Simulation summary

K2ThF6 (P-62m) | HSE06 | calculated least direct gap 8.98 eV
BaPbO2 (Pbcm) | r2SCAN+rVV10 | formation energy -2.13 eV per atom
GaAs with 5% GaP, doped with 10^16.9 cm⁻³ Zn, grown at 700 °C with anion share 0.2 and 10^−2 bar of hydrogen, annealed at 500 °C | r2SCAN | log10 of the holes per cm³ 16.88 | supersaturation -1.03 eV
GaIn3P4 on Ga3InAs4 at +0.8% strain, cation first | PBEsol | size of the barrier's strain 0.778 %